Relaxed structures from a DFT study of Ca on Al's site next to interstitial H in Al2O3 (R-3c)

They can include metastable forms, forms that only their symmetry keeps from distorting, and reference structures, such as a clean host or a free molecule. Many lattices were held, and may come from another functional. Learned potentials proposed many of the starting structures, and made any amorphous part.

A supercell with the defect (75 Al, 1 Ca, 1 H and 114 O atoms, charge +1, net moment 1 μB), relaxed in HSE06:
191
Lattice="4.7596 10.9917 -4.3321 7.1393 -9.6178 -4.3321 -11.8989 -1.374 -4.3321" pbc="T T T"
Al -0.009 0.012 -11.077
Al -0.089 -2.73 -10.653
Al -2.389 1.378 -10.581
Al 2.386 1.377 -10.597
O 1.61 -2.749 -9.873
O -0.741 -1.256 -9.756
O -3.309 -0.017 -9.762
O 1.66 2.859 -9.751
O -3.102 5.388 -9.769
O -3.111 -5.383 -9.74
O -0.986 -4.073 -9.741
O -3.138 -2.848 -9.745
O 4.023 -1.273 -9.743
O 1.461 -0.005 -9.749
O 6.212 -0.008 -9.741
O -0.728 1.259 -9.749
O 4.028 1.255 -9.745
O -3.135 2.83 -9.702
O -0.93 4.11 -9.744
Al -4.76 -5.5 -8.896
Al -2.377 -1.373 -8.902
Al 7.14 -1.379 -8.913
Al 2.407 -1.305 -8.854
Al 0.006 2.744 -8.906
Al 4.755 2.749 -8.909
Al -4.816 2.795 -8.862
Al -2.38 6.869 -8.918
Al -0.114 -5.412 -8.844
Al -4.783 -0.098 -8.54
Al -4.764 -8.238 -8.409
Al -2.426 -4.089 -8.42
Al 0 0.002 -8.428
Al 4.778 0.005 -8.424
Al 9.509 0.005 -8.433
Al -2.383 4.115 -8.423
Al 2.38 4.122 -8.425
Al -4.766 8.269 -8.446
Al 2.422 -4.108 -8.287
O 0.787 -6.734 -7.695
O -3.835 -9.611 -7.577
O -6.419 -8.355 -7.568
O -1.64 -8.345 -7.591
O -4.028 -6.758 -7.571
O -6.218 -5.504 -7.585
O -1.469 -5.47 -7.569
O 3.291 -5.547 -7.636
O -4.045 -4.237 -7.577
O 5.491 -4.239 -7.584
O -6.413 -2.646 -7.586
O -1.659 -2.629 -7.574
O 3.111 -2.618 -7.582
O 7.86 -2.634 -7.581
O -3.85 -1.392 -7.593
O 0.934 -1.371 -7.584
O 5.678 -1.382 -7.586
O 10.412 -1.373 -7.593
O -6.405 -0.135 -7.617
O -1.642 -0.118 -7.58
O 3.126 -0.107 -7.572
O 7.861 -0.112 -7.595
O 0.749 1.482 -7.594
O 5.493 1.493 -7.593
O 10.239 1.487 -7.583
O -6.271 2.735 -7.649
O -1.443 2.734 -7.583
O 3.309 2.75 -7.593
O 8.062 2.751 -7.591
O 0.735 4.006 -7.584
O 5.49 4.01 -7.59
O -4.039 4.078 -7.647
O -6.436 5.632 -7.625
O -1.655 5.601 -7.574
O 3.108 5.607 -7.593
O -3.828 6.908 -7.607
O 0.922 6.86 -7.58
O -6.425 8.145 -7.597
O -1.651 8.122 -7.574
O -4.036 9.734 -7.58
O 0.723 -4.197 -7.503
O -4.021 1.331 -7.53
Al -4.75 5.564 -6.861
H -4.593 1.047 -6.774
Al -7.14 1.361 -6.785
Al 7.141 1.381 -6.783
Al 4.754 5.496 -6.751
Al -7.144 -6.867 -6.732
Al -2.377 -6.872 -6.736
Al 2.38 -6.893 -6.721
Al -4.772 -2.759 -6.732
Al 4.778 -2.75 -6.727
Al 9.492 -2.75 -6.737
Al -0.013 -2.718 -6.709
Al -2.268 1.361 -6.672
Al 2.394 1.382 -6.738
Al 0.006 5.489 -6.74
Al -2.388 9.606 -6.737
Al -4.761 -5.51 -6.251
Al -7.141 -1.374 -6.258
Al -2.387 -1.385 -6.254
Al 7.13 -1.379 -6.272
Al 0.032 2.743 -6.256
Al -9.502 2.756 -6.262
Al 4.767 2.755 -6.256
Al -2.37 6.86 -6.255
Al 2.376 6.872 -6.262
Al 7.139 6.868 -6.265
Al 2.37 -9.628 -6.249
Al 0.002 -5.463 -6.222
Al 4.791 -5.517 -6.238
Al 2.382 -1.369 -6.227
Ca -4.815 2.955 -5.813
O 6.385 0.094 -5.451
O 4.025 -9.724 -5.422
O 1.646 -8.129 -5.43
O 6.421 -8.132 -5.396
O -0.903 -6.866 -5.44
O 3.837 -6.873 -5.419
O -3.106 -5.614 -5.415
O 1.658 -5.612 -5.425
O 6.421 -5.607 -5.393
O -5.488 -4.033 -5.411
O -0.737 -4.002 -5.393
O 4.024 -4.027 -5.441
O -3.305 -2.757 -5.414
O 6.215 -2.757 -5.419
O -8.063 -2.746 -5.426
O 1.462 -2.741 -5.405
O -10.254 -1.488 -5.414
O -5.493 -1.535 -5.408
O -0.727 -1.491 -5.41
O 4.033 -1.501 -5.419
O -7.923 0.099 -5.438
O -3.096 0.098 -5.406
O 1.675 0.108 -5.409
O -5.753 1.119 -5.449
O -0.822 1.322 -5.419
O -10.433 1.39 -5.409
O 3.844 1.376 -5.422
O -2.82 2.6 -5.361
O 1.668 2.635 -5.417
O 6.424 2.631 -5.415
O -7.816 2.671 -5.43
O -0.677 4.242 -5.412
O 4.014 4.24 -5.441
O -3.325 5.483 -5.412
O 1.468 5.504 -5.414
O 6.198 5.508 -5.437
O -0.728 6.752 -5.412
O 4.02 6.763 -5.432
O 1.646 8.358 -5.419
O 6.413 8.359 -5.428
O 3.831 9.62 -5.418
O -5.686 4.787 -5.349
Al 4.764 -8.245 -4.569
Al -2.386 -4.126 -4.568
Al 2.382 -4.12 -4.569
Al -9.535 0.003 -4.578
Al 0.036 -0.024 -4.561
Al 4.738 -0.014 -4.577
Al -2.292 4.131 -4.561
Al 2.381 4.123 -4.579
Al 4.757 8.244 -4.61
Al -4.751 -0.077 -4.535
Al 2.381 -6.867 -4.084
Al -4.766 -2.778 -4.089
Al -0.006 -2.755 -4.078
Al 4.765 -2.756 -4.085
Al -7.142 1.331 -4.124
Al -2.327 1.378 -4.054
Al 2.383 1.377 -4.09
Al 0.025 5.499 -4.093
Al 4.733 5.497 -4.115
O 3.11 -5.388 -3.252
O 0.924 -4.126 -3.259
O 3.111 -2.866 -3.259
O 3.303 -0.006 -3.261
O -4.03 1.264 -3.275
O 3.106 2.864 -3.254
O -1.656 -2.858 -3.246
O -4.034 -1.28 -3.242
O 0.732 -1.269 -3.248
O -6.221 -0.017 -3.224
O -1.445 -0.005 -3.236
O 0.746 1.257 -3.232
O -1.611 2.864 -3.193
O 0.933 4.127 -3.244
O 3.101 5.395 -3.249
Al -2.379 -1.378 -2.405
Al 2.385 -1.378 -2.416
Al 0.035 2.748 -2.386
Al 0 0.004 -1.919
